At the r²SCAN+rVV10 level, LiCuGa2 (Fm-3m, #225) shows a second-largest principal plasma energy ħω_p as a fraction of the largest of 1, a solar absorptance αs (flat surface) of 25 %, a luminous transmittance in daylight (10 nm film) of 9 %, a localized surface plasmon resonance quality factor −ε1/ε2 at 633 nm of 0.36, a reflectivity R(λ = 633 nm) of 72 % and a difference in %R between polarizations (λ = 633 nm) of 0 points. At the r²SCAN+rVV10 level, Pr4InTe3 (Pm-3m, #221) shows a second-largest principal plasma energy ħω_p as a fraction of the largest of 1, a solar absorptance αs (flat surface) of 55 %, a localized surface plasmon resonance quality factor −ε1/ε2 at 800 nm of 0.13, a reflectivity R(λ = 800 nm) of 44 % and a difference in %R between polarizations (λ = 800 nm) of 0 points. At the r2SCAN meta-GGA level, Ta2Zn3Al14Ge (P21/m) shows a second-largest principal plasma energy ħω_p as a fraction of the largest of 0.99, a solar absorptance αs (flat surface) of 24 %, a luminous transmittance in daylight (10 nm film) of 9 %, a localized surface plasmon resonance quality factor −ε1/ε2 at 633 nm of 0.57, a reflectivity R(λ = 633 nm) of 75 % and a difference in %R between polarizations (λ = 633 nm) of 7 points. At the r2SCAN meta-GGA level, MgIn5Ga (Pbcm, #57) shows a second-largest principal plasma energy ħω_p as a fraction of the largest of 0.97, a solar absorptance αs (flat surface) of 11 %, a luminous transmittance in daylight (10 nm film) of 14 %, a localized surface plasmon resonance quality factor −ε1/ε2 at 633 nm of 2.41, a reflectivity R(λ = 633 nm) of 89 % and a difference in %R between polarizations (λ = 633 nm) of 3 points. According to r2SCAN meta-GGA, Ag3Br (Pmma, #51) has a second-largest principal plasma energy ħω_p as a fraction of the largest of 0.73, a solar absorptance αs (flat surface) of 53 %, a luminous transmittance in daylight (10 nm film) of 43 %, a localized surface plasmon resonance quality factor −ε1/ε2 at 633 nm of 0.00, a reflectivity R(λ = 633 nm) of 36 % and a difference in %R between polarizations (λ = 633 nm) of 26 points. At the r2SCAN meta-GGA level, MgCd3 (Pm-3m) shows a second-largest principal plasma energy ħω_p as a fraction of the largest of 1, a solar absorptance αs (flat surface) of 10 %, a luminous transmittance in daylight (10 nm film) of 19 %, a localized surface plasmon resonance quality factor −ε1/ε2 at 633 nm of 1.36, a reflectivity R(λ = 633 nm) of 80 % and a difference in %R between polarizations (λ = 633 nm) of 0 points. According to r2SCAN meta-GGA, Cu3Al2 (P-3m1) has a second-largest principal plasma energy ħω_p as a fraction of the largest of 1, a solar absorptance αs (flat surface) of 31 %, a luminous transmittance in daylight (10 nm film) of 39 %, a localized surface plasmon resonance quality factor −ε1/ε2 at 633 nm of 1.24, a reflectivity R(λ = 633 nm) of 76 % and a difference in %R between polarizations (λ = 633 nm) of 0 points. According to r2SCAN meta-GGA, Al (P63/mmc) has a second-largest principal plasma energy ħω_p as a fraction of the largest of 0.92, a solar absorptance αs (flat surface) of 9 %, a luminous transmittance in daylight (10 nm film) of 8 %, a localized surface plasmon resonance quality factor −ε1/ε2 at 633 nm of 2.51, a reflectivity R(λ = 633 nm) of 91 % and a difference in %R between polarizations (λ = 633 nm) of 1 points. At the r2SCAN meta-GGA level, Hf7C5Cl4 (P-3m1, #164) shows a second-largest principal plasma energy ħω_p as a fraction of the largest of 1, a solar absorptance αs (flat surface) of 55 %, a luminous transmittance in daylight (200 nm film) of 0.00 %, a localized surface plasmon resonance quality factor −ε1/ε2 at 555 nm of 0.00, a reflectivity R(λ = 555 nm) of 26 % and a difference in %R between polarizations (λ = 555 nm) of 25 points. At the r2SCAN meta-GGA level, Y9Sn4S10 (Cmmm, #65) shows a second-largest principal plasma energy ħω_p as a fraction of the largest of 1, a solar absorptance αs (flat surface) of 57 %, a luminous transmittance in daylight (200 nm film) of 0.00 %, a localized surface plasmon resonance quality factor −ε1/ε2 at 555 nm of 0.00, a reflectivity R(λ = 555 nm) of 30 % and a difference in %R between polarizations (λ = 555 nm) of 5 points. According to r2SCAN meta-GGA, AlZr8N7 (P6_3/mmc, #194) has a second-largest principal plasma energy ħω_p as a fraction of the largest of 1, a solar absorptance αs (flat surface) of 28 %, a luminous transmittance in daylight (10 nm film) of 41 %, a localized surface plasmon resonance quality factor −ε1/ε2 at 800 nm of 1.88, a reflectivity R(λ = 800 nm) of 83 % and a difference in %R between polarizations (λ = 800 nm) of 15 points. According to r2SCAN meta-GGA, Ag4Bi3 (Immm, #71) has a second-largest principal plasma energy ħω_p as a fraction of the largest of 0.81, a solar absorptance αs (flat surface) of 32 %, a luminous transmittance in daylight (10 nm film) of 20 %, a localized surface plasmon resonance quality factor −ε1/ε2 at 633 nm of 0.51, a reflectivity R(λ = 633 nm) of 67 % and a difference in %R between polarizations (λ = 633 nm) of 13 points. According to r2SCAN meta-GGA, CaYP2 (R-3m) has a second-largest principal plasma energy ħω_p as a fraction of the largest of 1, a solar absorptance αs (flat surface) of 58 %, a luminous transmittance in daylight (200 nm film) of 0.00 %, a localized surface plasmon resonance quality factor −ε1/ε2 at 555 nm of 0.00, a reflectivity R(λ = 555 nm) of 27 % and a difference in %R between polarizations (λ = 555 nm) of 4 points. At the r2SCAN meta-GGA level, LuSe2 (P2_1/c, #14) (remark: only rough, in a semimetal) shows a second-largest principal plasma energy ħω_p as a fraction of the largest of 0.76. According to r2SCAN meta-GGA, CoNiSi4 (R-3m, #166) has a second-largest principal plasma energy ħω_p as a fraction of the largest of 1, a solar absorptance αs (flat surface) of 49 %, a luminous transmittance in daylight (10 nm film) of 42 %, a localized surface plasmon resonance quality factor −ε1/ε2 at 250 nm of 0.00, a reflectivity R(λ = 250 nm) of 38 % and a difference in %R between polarizations (λ = 250 nm) of 1 points. According to r2SCAN meta-GGA, BaPd5 (P6/mmm, #191) has a second-largest principal plasma energy ħω_p as a fraction of the largest of 0.77, a solar absorptance αs (flat surface) of 40 %, a luminous transmittance in daylight (10 nm film) of 29 %, a localized surface plasmon resonance quality factor −ε1/ε2 at 633 nm of 0.42, a reflectivity R(λ = 633 nm) of 60 % and a difference in %R between polarizations (λ = 633 nm) of 14 points.